| formula | method | remark | result |
|---|---|---|---|
| bulk diffusion of Pt in Ru | DFT (PBEsol) | the same calculation in r2SCAN missed its lab check | activation energy for diffusion (including any defect formation energy) 5.34 eV |
| grain boundary diffusion of Sn in bcc Mo along the Σ3(111)[1-10] symmetric tilt boundary | RPBE | the same calculation in r2SCAN missed its lab check | activation energy for diffusion along [1-10] (including any defect formation energy) 1.81 eV; activation energy for diffusion along [11-2] (including any defect formation energy) 1.81 eV; activation energy in the easiest direction minus the bulk value -1.90 eV; activation energy in the easiest direction minus the bulk value, plus the segregation energy -2.94 eV |